First-principles data

With rev-vdW-DF2, we obtain for BHN(C(CH3)(NCH3))(CH3) adsorbed at the (111) facet of Rh (remark: some starts fell apart, so it may be short-lived) a longest nitrogen-carbon bond length in the adsorbate of 1.48 angstrom and a r(C–C) within the adsorbate of 1.51 angstrom.